DFT results

rev-vdW-DF2 run on dissociation step Mo(NH3)P(PF3)3(ad) → Mo(NH3)P(PF3)2(ad) + PF3(ad) on β-Mo2N(001) with mixed Mo/N termination finished: r(Mo···P) of the scissile bond in the transition structure = 3.17 Å, TS imaginary mode frequency with a frozen slab (absolute value) = 97 1/cm, net Bader charge of the adsorbate at the transition state = -0.98 e, change in forward activation energy on including zero-point energy = -0.05 eV